## NbBO4 (I41/amd)
r2SCAN results
bulk modulus B: 279 GPa

## Nb1 O5 Sc2 (P1)
r2SCAN results
calculated minimum direct band gap: 1.14 eV

## B3 Cr1 Fe3 (Pnma)
r2SCAN results
modulus of rigidity: 165 GPa
tensile modulus: 401 GPa

## Ag3 La1 O5 Sn1 (P2_1)
r2SCAN+rVV10 results
density: 6.98 g/cm3
signed distance to the hull of all other phases (positive above): 100 meV per atom
cohesive energy (E_coh): 4.70 eV per atom

## C4 Nb3 W1 (R-3m)
r2SCAN results
density: 9.43 g/cm3
signed distance to the hull of all other phases (positive above): 154 meV per atom
cohesive energy (E_coh): 7.59 eV per atom
N(E_F): 0.50 per eV per atom

## Ag1 O5 V2 (C2/m)
r2SCAN+U results
volume: 11.8 Å³/atom

## Ag2 Hf1 O5 Si1 (Fmmm)
r2SCAN results
volume: 12.7 Å³/atom

## Nb6VGe (Pm-3)
r2SCAN results
largest atomic magnetic moment: 1.10 μB
volume magnetization μ_0M: 0.06 T
absolute value of the spin polarization at E_F: 22 %
ferromagnetic stabilization energy relative to the lowest competing magnetic order: 22 meV per magnetic atom

## Mo1 O6 Si1 Sr1 (P-1)
r2SCAN results
formation enthalpy: -2.78 eV per atom

## Al2 C2 Cr3 Li1 O12 (R-3)
r2SCAN results
remark: the magnetic order is undecided
magnetic moment: 0.15 μB per atom

## C1 Ca1 Ti1 (P4/nmm)
r2SCAN results
volume: 17.4 Å³/atom

## Li2 Mn1 N2 (Ibam), double counting: fixed, bands: r2scan, kelvin: 600
r2SCAN+DMFT at 600 K with a fixed double counting results
minimum of the magnetic-ion character at the VBM and at the CBM (DMFT, 0 if gapless or if the gap is set by a wide band): 0.00 %